First-principles data

one CH4 molecule on free-standing monolayer h-BN with a six-atom hole (one ring) whose 6 rim atoms each carry one H (at the transition state for passing through) was studied in r2SCAN+rVV10, where its harmonic wavenumber of guest mode 7 in descending order of frequency (sheet held fixed) equals 1400 cm⁻¹, its harmonic wavenumber of guest mode 8 in descending order of frequency (sheet held fixed) equals 1308 cm⁻¹, its harmonic wavenumber of guest mode 9 in descending order of frequency (sheet held fixed) equals 1303 cm⁻¹, its harmonic wavenumber of guest mode 10 in descending order of frequency (sheet held fixed) equals 450 cm⁻¹, its harmonic wavenumber of guest mode 11 in descending order of frequency (sheet held fixed) equals 442 cm⁻¹ and its harmonic wavenumber of guest mode 12 in descending order of frequency (sheet held fixed) equals 325 cm⁻¹. a single CH4 molecule on freestanding graphene with a pore formed by removing one six-carbon ring and capping each of the 6 edge atoms with one H (permeation TS) was studied in r2SCAN+rVV10, where its harmonic wavenumber of guest mode 13 in descending order of frequency (sheet held fixed) equals 350 cm⁻¹ and its harmonic wavenumber of guest mode 14 in descending order of frequency (sheet held fixed) equals 318 cm⁻¹.